First-principles data

BeSe [P63/mmc], at 6 GPa / GGA-PBEsol / volume: 13.7 Å^3/atom
Ti3Si2GeN8 [#8], under an applied pressure of 10 GPa / GGA-PBEsol / volume: 9.6 Å^3/atom